DFT results

PBE0-D3(BJ)//ωB97X-D3(BJ) predicts that the gas-phase ion-pair formation e⁻ + ScCl3(C2H4) → ScCl3⁻ + C2H4⁺ + e⁻ (remark: not checked against measurements) has a thermochemical threshold energy at 0 K of 9.18 eV.
CCSD(T)//ωB97X-D3(BJ) predicts that Cl⁺ fragment ion production via e⁻ + C<sub>2</sub>Cl<sub>4</sub> → CCl<sub>2</sub>CCl + Cl⁺ + 2e⁻ in the gas phase (parent molecule: tetrachloroethylene) has a thermochemical threshold energy at 0 K of 16.69 eV.
B2GP-PLYP-D3(BJ)//ωB97X-D3(BJ) gives the reaction ICN(g) + e⁻ → CN⁺(g) + I(g) + 2e⁻ (parent molecule: cyanogen iodide) (remark: this method's mean absolute error is over its lab check's limit) a thermochemical threshold energy at 0 K of 17.45 eV.
r2SCAN-D4//ωB97X-D3(BJ) predicts that Cl⁺ fragment ion production via e⁻ + Si<sub>3</sub>Cl<sub>8</sub> → SiCl<sub>3</sub>SiCl<sub>2</sub>SiCl<sub>2</sub> + Cl⁺ + 2e⁻ in the gas phase (parent molecule: octachlorotrisilane) (remark: not checked against measurements) has a thermochemical threshold energy at 0 K of 17.47 eV.
PBE0-D3(BJ)//ωB97X-D3(BJ) predicts that the gas-phase dissociative electron attachment e⁻ + SnH2Cl2 → SnHCl2⁻ + H (remark: not checked against measurements) has a thermochemical threshold energy at 0 K of -0.26 eV.
PBE0-D3(BJ)//ωB97X-D3(BJ) predicts that the gas-phase dissociative electron attachment e⁻ + CHF2O → COF2 + H⁻ (parent molecule: difluoromethoxy radical) (remark: not checked against measurements) has a thermochemical threshold energy at 0 K of -0.33 eV.
B2GP-PLYP-D3(BJ)//ωB97X-D3(BJ) predicts that the gas-phase dissociative electron attachment e⁻ + InMe(O2CH) → In(O2CH)⁻ + CH3 (remark: not checked against measurements) has a thermochemical threshold energy at 0 K of 0.33 eV.
B2GP-PLYP-D3(BJ)//ωB97X-D3(BJ) gives the gas-phase dissociative ionization e⁻ + MoCpMe(CO) → MoMe(CO) + Cp⁺ + 2 e⁻ (remark: not checked against measurements; a ground state's spin is unsure) a thermochemical threshold energy at 0 K of 12.41 eV.
CCSD(T)//ωB97X-D3(BJ) gives the gas-phase dissociative ionization e⁻ + BMe2(NSi2H6) → BMe(NSi2H6) + CH3⁺ + 2 e⁻ (remark: not checked against measurements) a thermochemical threshold energy at 0 K of 14.12 eV.
r2SCAN-D4//ωB97X-D3(BJ) predicts that the gas-phase dissociative electron attachment e⁻ + ZnH(hmds) → Zn(hmds) + H⁻ (hmds: bis(trimethylsilyl)amido) (remark: not checked against measurements) has a thermochemical threshold energy at 0 K of 2.75 eV.
ωB97M-V//ωB97X-D3(BJ) predicts that the gas-phase dissociative ionization e⁻ + Si(vinyl)3 → Si(vinyl)2 + C2H3⁺ + 2 e⁻ (remark: not checked against measurements) has a thermochemical threshold energy at 0 K of 11.30 eV.
B2GP-PLYP-D3(BJ)//ωB97X-D3(BJ) gives ZrI⁻ formation by electron attachment to gas-phase ZrI<sub>2</sub> with loss of a neutral iodine atom (remark: not checked against measurements; spin-contaminated) a thermochemical threshold energy at 0 K of 2.87 eV.
B2GP-PLYP-D3(BJ)//ωB97X-D3(BJ) predicts that the gas-phase dissociative electron attachment e⁻ + Pt(cod) → Pt⁻ + cod (cod: 1,5-cyclooctadiene) (remark: not checked against measurements) has a thermochemical threshold energy at 0 K of 0.77 eV.
r2SCAN-D4//ωB97X-D3(BJ) predicts that the gas-phase electron-impact dissociative ionization e + CHF=CH → H⁺ + C<sub>2</sub>HF + 2e (parent molecule: 2-fluorovinyl radical) (remark: not checked against measurements) has a thermochemical threshold energy at 0 K of 15.92 eV.
r2SCAN-D4//ωB97X-D3(BJ) predicts that the gas-phase dissociative ionization e⁻ + PCl2(OSiMe3) → PCl(OSiMe3)⁺ + Cl + 2 e⁻ (remark: not checked against measurements) has a thermochemical threshold energy at 0 K of 10.67 eV.
r2SCAN-D4//ωB97X-D3(BJ) predicts that the gas-phase dissociative electron attachment e⁻ + ZrCl3(OAc) → ZrCl3⁻ + OAc (remark: not checked against measurements; a ground state's spin is unsure) has a thermochemical threshold energy at 0 K of 3.73 eV.
B2GP-PLYP-D3(BJ)//ωB97X-D3(BJ) gives the gas-phase dissociative ionization e⁻ + SiF3(OMe) → SiF2(OMe) + F⁺ + 2 e⁻ (remark: not checked against measurements) a thermochemical threshold energy at 0 K of 24.34 eV.
CCSD(T)//ωB97X-D3(BJ) predicts that the gas-phase dissociative ionization e⁻ + Mg(allyl)2 → Mg(allyl)⁺ + allyl + 2 e⁻ (remark: not checked against measurements) has a thermochemical threshold energy at 0 K of 8.87 eV.
r2SCAN-D4//ωB97X-D3(BJ) predicts that the gas-phase ion-pair formation e⁻ + AlH(NH3) → Al(NH3)⁺ + H⁻ + e⁻ (remark: not checked against measurements) has a thermochemical threshold energy at 0 K of 7.40 eV.
r2SCAN-D4//ωB97X-D3(BJ) predicts that Br⁺ fragment ion production via e⁻ + GeOBr<sub>2</sub> → GeOBr + Br⁺ + 2e⁻ in the gas phase (remark: not checked against measurements) has a thermochemical threshold energy at 0 K of 14.53 eV.
B2GP-PLYP-D3(BJ)//ωB97X-D3(BJ) gives the gas-phase dissociative electron attachment e⁻ + Si(OH)(OEt)3 → Si(OEt)3 + OH⁻ (remark: not checked against measurements) a thermochemical threshold energy at 0 K of 4.09 eV.
B2GP-PLYP-D3(BJ)//ωB97X-D3(BJ) gives the gas-phase dissociative ionization e⁻ + InH2(SiMe3) → InH(SiMe3)⁺ + H + 2 e⁻ (remark: not checked against measurements) a thermochemical threshold energy at 0 K of 8.48 eV.
r2SCAN-D4//ωB97X-D3(BJ) predicts that the reaction S<sub>2</sub>Cl<sub>2</sub>(g) + e⁻ → SCl⁺(g) + SCl(g) + 2e⁻ (parent molecule: disulfur dichloride) (remark: not checked against measurements) has a thermochemical threshold energy at 0 K of 12.18 eV.
ωB97M-V//ωB97X-D3(BJ) predicts that F⁺ fragment ion production via e⁻ + C<sub>2</sub>F<sub>5</sub>COF → CF<sub>2</sub>CF<sub>2</sub>CFO + F⁺ + 2e⁻ in the gas phase (parent molecule: pentafluoropropionyl fluoride) has a thermochemical threshold energy at 0 K of 22.76 eV.